r2SCAN+rVV10 run on α-cristobalite SiO2(101) with 4.9 single silanols per nm², band of the Si-O stretch of OH bonded to Hf and Si (one mode per cell) at the reacting site after the step O-H* + HfI4 → O-HfI3* + HI, 1.6 nm² cell (remark: such values missed their lab check in r2SCAN+rVV10; the product may have lower forms; less sure, as it couples to atoms that were held) finished: vibrational frequency in the harmonic approximation = 817 cm-1, ω_harm (D in place of H) = 803 cm-1